C4H2P2OCl4 [P-42_1m] was studied in r²SCAN+D4, where its ΔHf equals -0.36 eV per atom.
Cs2Mn5O9 [P-3m1] was studied in r²SCAN+U, where its ΔHf equals -1.92 eV per atom.
π-lutetium orthoborate was studied in PBE0, where its ΔHf equals -3.23 eV per atom.
Within DFT (r2SCAN), Ba4MnOS4 [P4/nmm] is found to have a ΔHf of -2.24 eV per atom.